[r²SCAN molecular dynamics] initially bare Ge(100), with buckled dimers (p(2×2)), then modified (added Cl: 12.5 per nm²), recoil ejection of GeCl2 from the surface, kick along the outward normal to the group GeCl2 as a whole, which has 2 Ge-Ge bonds to the surface and whose Ge lies 1.46 Å below the highest atom, 1.28 nm² cell at 0 K, one trajectory after a recoil of 3.313 eV: Δz(GeCl₂, t = 386.46 fs) = 3.51 Å, Δz(GeCl₂, t = 493.64 fs) = 4.01 Å, Δz(GeCl₂, t = 605.27 fs) = 4.50 Å